Crystal & Symmetry & Case & Functional & Remark & Result & expt. \\
\hline
B2 Hf2 Mn1 & P4/mbm, #127 & - & r²SCAN & - & elastic constant C33 418.1 GPa; elastic constant C44 198.4 GPa; Poisson's ratio (Hill average) 0.192; longitudinal speed of sound in a polycrystal 6.128 km/s; transverse speed of sound in a polycrystal 3.785 km/s; elastic Debye temperature 538.5 K & - \\
SrAg5In & - & (100) film, about 7 Å thick, with Li for the outermost Ag & r²SCAN & - & work function 2.8 eV & - \\
Sn1 Ta1 Ti2(110) surface & P4/mmm, #123 & d$_{slab}$ = 4.8 Å & r²SCAN & - & density of states within about 0.2 eV of the Fermi level 1.387 states/eV per atom & - \\
PdRh2Se4 & I41/amd & neutral Rh vacancy, 28-atom cell, from the pure elements & HSE & doubtful: it includes the strain energy of another functional's geometry & formation energy 3.4 eV & - \\
Ge1 Ni1 Zr4(100) surface & I422, #97 & d$_{slab}$ = 9.7 Å & PET-OMat-S (machine-learned potential) & - & surface energy 1.8 J/m2 & - \\
C1 Hf6 N6 Zr1 & Cm, #8 & O$_{\mathrm{N}}$ (site 2 of 6), sublattice concentration 1/18 & GGA-PBEsol & - & substitution energy -1.0 eV & - \\
Ca5Ge3 & I4/mcm & Pb substituting for Ge (8-fold site), 1 in 12 & PET-MAD-S 1.6 (machine-learned potential) & - & substitution energy -0.3 eV & - \\
Au1 In1 Sb1(110) surface & F-43m, #216 & d$_{slab}$ = 11.8 Å & r²SCAN & - & density of states within about 0.2 eV of the Fermi level 0.489 states/eV per atom & - \\
ordered HfTa$_{3}$Si$_{1.5}$Ge$_{0.5}$ & C2, #5 & - & SevenNet-0 (machine-learned potential) & - & bulk modulus 192 GPa & - \\
Au2 Ge3 In1 Mg3 & Cm, #8 & - & LDA & doubtful: it includes the strain energy of another functional's geometry & formation energy -0.2 eV/atom & - \\
Rb2NaTiF6 & Fm-3m & - & r²SCAN & - & lattice constant a 8.491 Å & a = 8.53 Å (cubic elpasolite) \\
C1 Hf2 N5 Nb4 & P3m1, #156 & V$_{\mathrm{Nb}}^{0}$ (site 4 of 4), 48-atom supercell & HSEsol & - & density of states within about 0.4 eV of the Fermi level 0.217 states/eV per atom & - \\